Calculated properties

Calculations on the reaction 3 HfCl4(g) + 4 NH3(g) → Hf3N4(s) + 12 HCl(g) with optB88-vdW//rev-vdW-DF2 (remark: this method missed its lab check, putting depositions too far uphill) yield an electronic energy change of the reaction, ΔE of 8.36 eV, a Gibbs free energy of reaction at 200 °C and 1 bar partial pressure of each gas of 4.73 eV, a Gibbs free energy of reaction at 300 °C and 1 bar partial pressure of each gas of 4.21 eV and a Gibbs free energy of reaction at 400 °C and 1 bar partial pressure of each gas of 3.68 eV.
Calculations on the reaction Ni(Me-amd)2(g) + 15/2 O2(g) → Ni(s) + 4 CO2(g) + 4 HCN(g) + 7 H2O(g) (Me-amd: N,N'-dimethylacetamidinate) with rev-vdW-DF2 (remark: this method missed its lab check, putting depositions too far uphill) yield an electronic energy change of the reaction, ΔE of -26.04 eV, a Gibbs free energy of reaction at 200 °C and 1 bar partial pressure of each gas of -30.78 eV, a Gibbs free energy of reaction at 300 °C and 1 bar partial pressure of each gas of -31.72 eV and a Gibbs free energy of reaction at 400 °C and 1 bar partial pressure of each gas of -32.65 eV.
Calculations on the reaction 3 Al(CH3CH(CH2)CH3)3(g) + Ni(EtCp)2(g) → NiAl3(s) + 2 cyclo[C(CHCH3)CHCHCHCH](g) + 9 CH3C(CH2)CH3(g) + 11/2 H2(g) with r2SCAN+rVV10//rev-vdW-DF2 (remark: this method missed its lab check, putting depositions too far uphill) yield an electronic energy change of the reaction, ΔE of 7.45 eV, a Gibbs free energy of reaction at 200 °C and 1 bar partial pressure of each gas of -2.85 eV, a Gibbs free energy of reaction at 300 °C and 1 bar partial pressure of each gas of -4.66 eV and a Gibbs free energy of reaction at 400 °C and 1 bar partial pressure of each gas of -6.48 eV.
With rev-vdW-DF2, we obtain for the reaction 1/2 Al(C2H5)3(g) + 1/2 [Cu(Me-amd)]2(g) → Cu(s) + 1/2 Al(Me-amd)(C2H5)2(g) + 1/2 HMe-amd(g) + 1/2 C2H4(g) (HMe-amd: N,N'-dimethylacetamidine, Me-amd: N,N'-dimethylacetamidinate) (remark: this method missed its lab check, putting depositions too far uphill) an electronic energy change of the reaction, ΔE of -0.92 eV, a Gibbs free energy of reaction at 200 °C and 1 bar partial pressure of each gas of -1.35 eV, a Gibbs free energy of reaction at 300 °C and 1 bar partial pressure of each gas of -1.44 eV and a Gibbs free energy of reaction at 400 °C and 1 bar partial pressure of each gas of -1.52 eV.
With optB88-vdW//rev-vdW-DF2, we obtain for the reaction Ru(PhEt)(chd)(g) + 35/4 O2(g) → Ru(s) + C6H6(g) + 8 CO2(g) + 9/2 H2(g) + 3/2 H2O(g) (PhEt: ethylbenzene, chd: 1,3-cyclohexadiene) (remark: this method missed its lab check, putting depositions too far uphill) an electronic energy change of the reaction, ΔE of -35.29 eV, a Gibbs free energy of reaction at 200 °C and 1 bar partial pressure of each gas of -38.97 eV, a Gibbs free energy of reaction at 300 °C and 1 bar partial pressure of each gas of -39.61 eV and a Gibbs free energy of reaction at 400 °C and 1 bar partial pressure of each gas of -40.26 eV.
Calculations on the reaction Ni(CH2CHCH2)Cp(g) + 2 SiH3Cl(g) → NiSi(s) + CpH(g) + CH3CHCH2(g) + SiCl2(g) + 2 H2(g) with RPBE//rev-vdW-DF2 (remark: this method missed its lab check, putting depositions too far uphill) yield an electronic energy change of the reaction, ΔE of -0.75 eV, a Gibbs free energy of reaction at 200 °C and 1 bar partial pressure of each gas of -2.00 eV, a Gibbs free energy of reaction at 300 °C and 1 bar partial pressure of each gas of -2.26 eV and a Gibbs free energy of reaction at 400 °C and 1 bar partial pressure of each gas of -2.53 eV.
Calculations on the reaction Co(acac)2(g) + (CH3)3CNH2(g) → Co(s) + 2 OCHCHCO(g) + CHCNH2(g) + 3 C2H6(g) (acac: acetylacetonate) with r2SCAN+rVV10//rev-vdW-DF2 (remark: this method missed its lab check, putting depositions too far uphill) yield an electronic energy change of the reaction, ΔE of 6.14 eV, a Gibbs free energy of reaction at 200 °C and 1 bar partial pressure of each gas of 2.44 eV, a Gibbs free energy of reaction at 300 °C and 1 bar partial pressure of each gas of 1.75 eV and a Gibbs free energy of reaction at 400 °C and 1 bar partial pressure of each gas of 1.07 eV.
Calculations on the reaction 5 Mo((CH3)3CN)2(N(CH3)2)2(g) + 3 SiH4(g) → Mo5Si3(s) + 10 CH3C(CH2)CH3(g) + 20 HCN(g) + 31 H2(g) with optB88-vdW//rev-vdW-DF2 (remark: this method missed its lab check, putting depositions too far uphill) yield an electronic energy change of the reaction, ΔE of 41.00 eV, a Gibbs free energy of reaction at 200 °C and 1 bar partial pressure of each gas of -2.14 eV, a Gibbs free energy of reaction at 300 °C and 1 bar partial pressure of each gas of -9.57 eV and a Gibbs free energy of reaction at 400 °C and 1 bar partial pressure of each gas of -17.05 eV.
Calculations on the reaction 2 Ni(iPr-amd)2(g) + 1/2 Si2Cl6(g) + 15/2 H2(g) → Ni2Si(s) + 4 CH3CH(CH3)NCHCH3(g) + 4 CH3CHCH2(g) + 3 HCl(g) + 4 NH3(g) (iPr-amd: N,N'-diisopropylacetamidinate) with optB88-vdW//rev-vdW-DF2 (remark: this method missed its lab check, putting depositions too far uphill) yield an electronic energy change of the reaction, ΔE of 0.62 eV, a Gibbs free energy of reaction at 200 °C and 1 bar partial pressure of each gas of -4.30 eV, a Gibbs free energy of reaction at 300 °C and 1 bar partial pressure of each gas of -5.41 eV and a Gibbs free energy of reaction at 400 °C and 1 bar partial pressure of each gas of -6.49 eV.
Calculations on the net deposition reaction 5 Ti(N(CH3)2)4(gas) + 6 SiH3Cl(gas) = Ti5Si3(solid) + 3 SiH2Cl2(gas) + 20 CH3NCH2(gas) + 16 H2(gas) with r2SCAN+rVV10//rev-vdW-DF2 (remark: this method missed its lab check, putting depositions too far uphill) yield an electronic energy change of the reaction, ΔE of 28.97 eV, a Gibbs free energy of reaction at 200 °C and 1 bar partial pressure of each gas of 7.25 eV, a Gibbs free energy of reaction at 300 °C and 1 bar partial pressure of each gas of 3.46 eV and a Gibbs free energy of reaction at 400 °C and 1 bar partial pressure of each gas of -0.36 eV.
Calculations on the reaction Ti(N(CH3)2)2Cl2(g) + 3 SiH2I2(g) → TiSi2(s) + 2 CH3NCH2(g) + SiCl2(g) + H2(g) + 6 HI(g) with optB88-vdW//rev-vdW-DF2 (remark: this method missed its lab check, putting depositions too far uphill) yield an electronic energy change of the reaction, ΔE of 8.51 eV, a Gibbs free energy of reaction at 200 °C and 1 bar partial pressure of each gas of 4.18 eV, a Gibbs free energy of reaction at 300 °C and 1 bar partial pressure of each gas of 3.41 eV and a Gibbs free energy of reaction at 400 °C and 1 bar partial pressure of each gas of 2.65 eV.
With rev-vdW-DF2, we obtain for the reaction Zr(N(CH3)2)3Cp(g) + 2 SiH3N(CH3)2(g) → ZrSi2(s) + 5 CH3NCH2(g) + 5/2 C2H4(g) + 3 H2(g) (remark: this method missed its lab check, putting depositions too far uphill) an electronic energy change of the reaction, ΔE of 6.59 eV, a Gibbs free energy of reaction at 200 °C and 1 bar partial pressure of each gas of 0.86 eV, a Gibbs free energy of reaction at 300 °C and 1 bar partial pressure of each gas of -0.19 eV and a Gibbs free energy of reaction at 400 °C and 1 bar partial pressure of each gas of -1.25 eV.